Calculated properties

[r²SCAN] Cl substituting for Sc at the Σ5 (310)[001] symmetric tilt grain boundary in L12 Al3Sc, substituting for Sc 0.9 Å from the boundary plane, one solute atom per 1.06 nm² (remark: not checked against measurements; the solute relaxes over 1 Å off that site): segregation energy from a substitutional site in bulk Al3Sc (negative if bound) = -1.49 eV